Calculated properties

When an amorphous SiO2/HfO2 stack with an oxide layer whose cations are 75% ytterbium and 25% magnesium is calculated with r²SCAN (remark: a learned potential made the glass), the threshold-voltage change (ΔV_TH) is -0.277 V, the increase in stack thickness is 2.20 angstrom and the energy per cation with respect to the bulk crystalline oxide is 0.157 eV.

When amorphous SiO2/HfO2 with an oxide layer of 75% Sc and 25% V is calculated with r²SCAN (remark: a learned potential made the glass), the threshold-voltage change (ΔV_TH) is -0.195 V, the increase in stack thickness is 2.51 angstrom and the energy per cation with respect to the bulk crystalline oxide is 0.119 eV.

We ran r²SCAN on amorphous SiO2/HfO2 with an oxide layer of 50% Be and 50% Ta (remark: a learned potential made the glass) and found that its threshold-voltage change (ΔV_TH) is 0.034 V, its increase in stack thickness is 2.18 angstrom and its energy per cation with respect to the bulk crystalline oxide is 0.367 eV.

When an amorphous SiO2/HfO2 stack with an oxide layer whose cations are 50% niobium and 50% tantalum is calculated with r²SCAN (remark: a learned potential made the glass), the threshold-voltage change (ΔV_TH) is -0.201 V, the increase in stack thickness is 3.36 angstrom and the energy per cation with respect to the bulk crystalline oxide is 0.111 eV.

When amorphous SiO2/HfO2 with an oxide layer of 50% Ga and 50% Ho is calculated with r²SCAN (remark: a learned potential made the glass), the threshold-voltage change (ΔV_TH) is -0.071 V, the increase in stack thickness is 2.27 angstrom and the energy per cation with respect to the bulk crystalline oxide is 0.093 eV.